Computed values

| Formula | Symmetry | System | Method | Remark | Result |
|---|---|---|---|---|---|
| gaseous allyl | - | name: allyl radical | binary-encounter-Bethe (BEB) theory on G0W0 levels//ωB97X-D3(BJ) | not checked against measurements | E(σ_max) for electron-impact ionization 72 eV |
| 2H-aluminum nitride | - | Ga_Al-N_i, in its lowest form at each charge | HSE06 | not checked against measurements | change in charged-state formation energy at EF = VBM, q = +1, hydrostatic ΔV/V = -1.5% 272 meV; change in charged-state formation energy at EF = VBM, q = +1, hydrostatic ΔV/V = +1.5% -263 meV; strain-induced shift in formation energy under -2% in-plane biaxial strain on (001), q = +1, EF = E_VBM 338 meV; strain-induced shift in formation energy under +2% in-plane biaxial strain on (001), q = +1, EF = E_VBM -335 meV; change in defect formation energy at -1% strain under uniaxial stress along [100] for charge state +1, most favorable orientation, Fermi level at the VBM 14 meV; change in defect formation energy at +1% strain under uniaxial stress along [100] for charge state +1, most favorable orientation, Fermi level at the VBM -79 meV |
| amorphous In-Ga-Zn oxide (In:Ga:Zn = 2:3:1) | - | Ga atom (with a share of the trapped electrons; neighbours O at 1.84, 1.88 and 1.88 Å; nearest metal In at 2.51 Å; 3.6 Å from the defect) at interstitial H (charge -1; as a hydroxyl; nearest metals Zn at 2.3 Å, Zn at 2.4 Å, In at 2.6 Å, Ga at 2.6 Å and Ga at 2.7 Å) | HSE06 on r²SCAN geometries | such values missed their lab check; a learned potential made the glass; metals trap two of the electrons, and in HSE06 such forms are almost never as stable as charge +1; includes a lasting rearrangement of the glass | ⁷¹Ga quadrupole coupling constant (C_Q) -10.5 MHz; quadrupole asymmetry parameter η 0.25 |
| oxidative addition RhH(CO)3(g) + GeH4(g) → RhH2(GeH3)(CO)3(g) | - | - | PW6B95-D3(BJ)//ωB97X-D3(BJ) | the same calculation in ωB97M-V missed its lab check on transition metals' reaction enthalpies | ΔH of reaction at 298 K -46.4 kJ mol⁻¹ |
| zinc-blende CdTe | F-43m | Sb on Te's site, with the pure elements as reservoirs | r²SCAN+rVV10 with HSE06 band edges | not checked against measurements | energy of defect formation with the Fermi level at the gap centre 1.56 eV; most stable charge state with the Fermi level at midgap -1 e |
| HfSi2 | Cmcm | free-standing 0.41 nm diameter [001] nanowire, 3 atoms per repeat, as HfSi2 | r2SCAN | magnetic here, unlike the bulk, perhaps spuriously; functionals differ widely on its moments; another spin state competes | Fermi-level DOS per atom 0.749 states/(eV atom) |
| oxidation of the Si–Ge bond in the SiGe cluster model SiH2(GeH3)-GeH3 by HO2⁻ in water | - | 4 further explicit waters, etchant at 1 mol/L, multistep oxidation | LC-ωPBE-D3(BJ)/SMD//B3LYP-D4 | this method missed its lab check; the change with temperature is unreliable; ωB97M-V's barriers for Ge and SiGe are far above those from measured etch rates | decadic logarithm of the Eyring–Polanyi rate per bond in s⁻¹ at 80 °C with etchant at 1 mol dm⁻³ 0.4 |
| amorphous Al2O3 on amorphous InGaZnO4 | - | Ga atom (bonded to 4 O at 1.82 to 1.90 Å; 3.4 Å from the defect's centre; 1.2 Å into the amorphous InGaZnO4 from the interface) at an O vacancy with added H (charge +3; 0.4 Å into the amorphous InGaZnO4 from the interface) in a stack | HSE06 ΔSCF | atoms' shifts narrowly missed their lab check; one small model of the interface; includes a wider rearrangement of the stack; an unsure alignment; atoms move off their sites; the passivant doesn't stay bonded at the defect | Ga 2p core-level shift with respect to the mean binding energy in the interior of a-InGaZnO4 without the defect 1.06 eV |
| AlN (P63mc) with Ge on 2.78% of the Al sites (1.3×10²¹ cm⁻³) | - | periodic array of neutral dopants, at the undoped r2SCAN lattice, no spin-orbit coupling | TASK on r²SCAN geometries | not checked against measurements; the conduction band edge is ill-defined | shift due to doping of the lowest-lying minority-spin state of the split conduction band minimum (CBM) -0.848 eV; spectral wt. (lowest CB-edge sublevel, minority spin) 39 %; doping-induced shift of the second-lowest level of the split conduction band edge (minority spin) 0.374 eV; spectral weight of the second-lowest CBM-derived level (minority spin) 60 % |
| slab of Al0.25Ga0.75N with Si3N4-covered polar faces | - | Si atom (bonded to 3 N at 1.74 to 1.82 Å and 1 Si at 2.44 Å; 1.8 Å from the defect's centre; 4.6 Å into the amorphous Si3N4 from the interface at the metal face (0001) of Al0.25Ga0.75N) at an N vacancy (charge +1; 5.3 Å into the amorphous Si3N4 from the interface at the N face (000-1) of Al0.25Ga0.75N) in a stack | PBEsol ΔSCF on HSE06 geometries | atoms' shifts narrowly missed their lab check; one small model of the interface; includes a wider rearrangement of the stack; the frozen core made Si's shifts 12% too large in test molecules | defect-induced shift in the Si 2p binding energy of the same atom -0.87 eV; initial-state term of ΔEB(Si 2p) relative to the same atom in the defect-free model -0.48 eV; core-hole screening contribution to the Si 2p shift with respect to the same atom in the absence of the defect -0.39 eV |
| amorphous gallium zinc oxide with an atomic Ga:Zn ratio of 5:1 | - | O atom (bonded to 3 Ga; 3.51 Å from the defect) at interstitial H (charge +1; as a hydroxyl; nearest metals Ga at 2.4 Å, Zn at 2.5 Å, Zn at 2.5 Å, Ga at 2.6 Å and Ga at 2.8 Å) | LAK on r²SCAN geometries | such values missed their lab check; a learned potential made the glass | nuclear quadrupole coupling constant C_Q of ¹⁷O 4.07 MHz |
| a 5-atom Ru cluster on α-cristobalite SiO2(101) with 4.9 NH2 per nm² | - | lowest flat-lying form | r²SCAN+rVV10 | may include a change of the surface itself; the surface is metastable, as it has a lower form; the flat form isn't level | Bader net charge on the supported cluster (positive = electron-deficient) 0.09 e; cluster net spin magnetic moment from Hirshfeld analysis 2.0 μB |